Calculated properties

Calculations on tetragonal Cs2SnCl4Br2 [I4/mmm] with r2SCAN (remark: doubtful) yield an orientationally averaged effective hole mass (harmonic average) of 1.499 mₑ. With r2SCAN+D3(BJ), we obtain for monoclinic tin platinum sulfide (Sn2PtS6) [C2/m] an orientationally averaged effective hole mass (harmonic average) of 0.842 mₑ. Calculations on orthorhombic ordered Cd0.75Hg0.25Se0.75S0.25 [Amm2] with WC (remark: doubtful: the gap is so narrow that the bands may be inverted) yield an orientationally averaged effective hole mass (harmonic average) of 0.085 mₑ. Calculations on tetragonal Ti2Ni2AlBi intermetallic [I-42d] with LDA (remark: doubtful) yield an orientationally averaged effective hole mass (harmonic average) of 1.254 mₑ. Calculations on monoclinic ordered Sn0.4Ge0.6Se0.8Te0.2 [Cm] with PBEsol (remark: doubtful: the gap is so narrow that the bands may be inverted) yield an orientationally averaged effective hole mass (harmonic average) of 0.488 mₑ. Calculations on a sheet of NiCl2 [P63mc] (1 layer) with TASK yield an orientationally averaged effective hole mass (harmonic average) of 0.916 mₑ and a maximum local spin moment of 1.598 Bohr magnetons. With LDA, we obtain for Cd2Si2PAs3 [C2] an orientationally averaged effective hole mass (harmonic average) of 0.149 mₑ. With r2SCAN+rVV10, we obtain for monoclinic ordered Sn0.5Ge0.5Si2N4 [Pm] (remark: doubtful) an orientationally averaged effective hole mass (harmonic average) of 1.403 mₑ. Calculations on monoclinic ordered Al0.25In0.75As0.25Sb0.75 [Cm] with OFR2 (remark: doubtful: the gap is so narrow that the bands may be inverted) yield an orientationally averaged effective hole mass (harmonic average) of 0.065 mₑ. With mBEEF, we obtain for cubic yttrium scandium rhodium telluride (Y3ScRh4Te4) [P-43m] an orientationally averaged effective hole mass (harmonic average) of 0.152 mₑ and an E_mix (ref. ScRhTe and YRhTe, both F-43m) of 8.731 meV/atom. Calculations on monoclinic lithium copper silver oxide (Li10CuAgO8) [C2/m] with r2SCAN (remark: doubtful: two programs disagree under PBEsol) yield an orientationally averaged effective hole mass (harmonic average) of 4.270 mₑ. With SCAN+rVV10, we obtain for monoclinic Ca2Ag3AuSi2S8 [P2] an orientationally averaged effective hole mass (harmonic average) of 1.156 mₑ and a 50th-percentile optical transition energy of 5.828 eV. With PBEsol+D4, we obtain for rhombohedral ordered MgSe0.5Te0.5 [R-3m] an orientationally averaged effective hole mass (harmonic average) of 0.301 mₑ, a shear modulus (VRH average) of 39.63 GPa, a modulus of elasticity (Hill average) of 97.14 GPa, an elastic modulus C11 of 110.5 GPa and an elastic modulus C12 of 31.97 GPa. With HSE06, we obtain for triclinic ordered Mg0.5Zn1.5GaPN4 [P1] an orientationally averaged effective hole mass (harmonic average) of 1.046 mₑ, a shear modulus (VRH average) of 105.4 GPa, a modulus of elasticity (Hill average) of 267.1 GPa, an E_mix (ref. Mg2GaPN4 and Zn2GaPN4, both Pmn21) of -2.213 meV/atom, a Poisson's ratio (Voigt–Reuss–Hill average) of 0.267 and an aggregate compressional wave velocity VP of 8.006 km s⁻¹. With mBEEF, we obtain for an isolated sheet of trigonal Hf3S5Te [P31m] (1-layer slab) an orientationally averaged effective hole mass (harmonic average) of 0.287 mₑ. With TASK, we obtain for monoclinic ordered Sr0.5Ca0.5TaNO2 [Pm] (remark: doubtful) an orientationally averaged effective hole mass (harmonic average) of 0.819 mₑ.